Mo on Si's site in a stack of amorphous SiO2 between Mo(110) electrodes with 1.8 more O per nm², 2.4 Å from the electrode's outer plane at interface 1, at a site bonded to 4 O, 8.9×10¹³ per cm²; GGA-PBEsol (remark: one site in one model; includes another atom's leaving its site); number of electrons transferred from the defect to the electrode (Bader): -0.72; atoms-in-molecules (AIM) net charge on the molybdenum atom: 1.21 e
interstitial F in a stack of orthorhombic Hf0.5Zr0.5O2 between TiN(111) electrodes with 5.6 more O per nm², 2.1 Å from the electrode's outer plane at interface 2, 6.3×10¹³ per cm²; GGA-PBEsol (remark: one site in one model); number of electrons transferred from the defect to the electrode (Bader): -0.28; atoms-in-molecules (AIM) net charge on the fluorine atom: -0.77 e
La_Al in the TiN(001)/a-Al<sub>2</sub>O<sub>3</sub>/TiN(001) stack with 5.2 excess O per nm², 3.6 Å from the electrode's outer plane at interface 1, in the amorphous Al2O3, at a site bonded to 1 N + 5 O, 8.6×10¹³ per cm²; r2SCAN meta-GGA (remark: one site in one model; the defect moves or rebonds away from this site); number of electrons transferred from the defect to the electrode (Bader): -0.15; length of the shortest bond formed by the La atom, with O: 2.3 angstrom; atoms-in-molecules (AIM) net charge on the lanthanum atom: 2.22 e
TiN(001)/m-ZrO<sub>2</sub>(010)/TiN(001) stack with 5.5 excess O nm⁻² and an interstitial H, 4.5 Å from the electrode's outer plane at interface 1, in the monoclinic ZrO2, 9.2×10¹³ per cm²; r2SCAN meta-GGA (remark: one site in one model); number of electrons transferred from the defect to the electrode (Bader): 0.37; atoms-in-molecules (AIM) net charge on the hydrogen atom: 0.62 e; length of the shortest bond formed by the H atom, with O: 0.990 angstrom
interstitial H in a stack of amorphous HfO2 between Ru(0001) electrodes, 1.1 Å from the electrode's outer plane at interface 1, 10.5×10¹³ per cm²; HSE06 hybrid DFT (remark: one site in one model; run without spin); number of electrons transferred from the defect to the electrode (Bader): -0.22; atoms-in-molecules (AIM) net charge on the hydrogen atom: -0.24 e
interstitial N in a TaN(001)/a-HfO<sub>2</sub>/TaN(001) stack with an excess of 4.8 O per nm², 1.6 Å from the electrode's outer plane at interface 1, 8.0×10¹³ per cm²; LAK (remark: one site in one model); number of electrons transferred from the defect to the electrode (Bader): -1.45; atoms-in-molecules (AIM) net charge on the nitrogen atom: -1.52 e
oxygen vacancy defect in an amorphous HfO<sub>2</sub> capacitor with top and bottom Pt(111) electrodes, 2.1 Å from the electrode's outer plane at interface 2, at a site bonded to 2 Hf + 1 Pt, 9.9×10¹³ per cm²; GGA-PBEsol (remark: one site in one model); number of electrons transferred from the defect to the electrode (Bader): 0.85
oxygen vacancy defect in an amorphous Al<sub>2</sub>O<sub>3</sub> capacitor with top and bottom W(110) electrodes, 5.8 Å from the electrode's outer plane at interface 1, in the amorphous Al2O3, at a site bonded to 4 Al, 8.8×10¹³ per cm²; LAK (remark: one site in one model; another charge is nearly as low; unstable Bader basins); number of electrons transferred from the defect to the electrode (Bader): -0.24